First-principles data

r2SCAN with spin-orbit coupling run on Bi₂Pb₂Po₂S₃ in P3̄m1 finished: signed inversion gap at the r2SCAN level (positive if normal, negative if inverted) = -0.58 eV
r2SCAN with spin-orbit coupling run on tetradymite-type Sb2Te2Se in R-3m finished: signed inversion gap at the r2SCAN level (positive if normal, negative if inverted) = -0.14 eV